Simulation summary

## ScSi in No. 141
r²SCAN results
density: 3.36 g/cm³
energy above competing phases: 31 meV/atom
cohesive energy: 5.19 eV/atom
states at Fermi level: 0.64 per eV per atom
expt.: ScSi (Cmcm): density = 3.363 g/cm³ (X-ray)

## Pb2MgZn7Sn2O8 in P1
r2SCAN+rVV10 results
density: 6.74 g/cm³
energy above competing phases: 132 meV/atom
cohesive energy: 3.81 eV/atom
states at Fermi level: 0.11 per eV per atom

## ClLa4O8PSi2 in No. 11
r2SCAN+rVV10 results
density: 5.25 g/cm³
energy above competing phases: 32 meV/atom
cohesive energy: 6.70 eV/atom

## O4RuTa in No. 113
r²SCAN results
density: 8.59 g/cm³
cohesive energy: 6.50 eV/atom

## Ti3AlSnB3 in P-6m2
r²SCAN results
density: 5.09 g/cm³
energy above competing phases: 71 meV/atom
cohesive energy: 5.67 eV/atom
states at Fermi level: 0.27 per eV per atom

## Bi12MoO20 in No. 197
r2SCAN+rVV10 results
density: 9.24 g/cm³
energy above competing phases: 49 meV/atom
cohesive energy: 4.23 eV/atom

## AsO3Sc in No. 148
r²SCAN results
density: 3.65 g/cm³
energy above competing phases: 43 meV/atom
cohesive energy: 5.60 eV/atom

## Al2NbTi in No. 139
r²SCAN results
density: 4.96 g/cm³
energy above competing phases: -12 meV/atom
cohesive energy: 5.01 eV/atom
states at Fermi level: 0.65 per eV per atom

## Be8Hg2Po7Te3 in No. 1
r²SCAN results
density: 7.24 g/cm³
cohesive energy: 2.85 eV/atom

## Li5N4NbZn in No. 59
r²SCAN results
density: 3.69 g/cm³
energy above competing phases: -47 meV/atom
cohesive energy: 4.02 eV/atom

## CrO2 in No. 61
r²SCAN results
density: 4.74 g/cm³
energy above competing phases: 62 meV/atom
cohesive energy: 5.18 eV/atom
expt.: CrO2 (P42/mnm): cohesive energy = 5.16 eV per atom; CrO2 (rutile, P42/mnm): density = 4.89 g/cm³ (X-ray density)

## L12 Al3V
r²SCAN results
density: 3.64 g/cm³
energy above competing phases: 125 meV/atom
cohesive energy: 4.07 eV/atom
states at Fermi level: 0.50 per eV per atom
expt.: Al3V (I4/mmm): density = 3.685 g/cm³ (X-ray)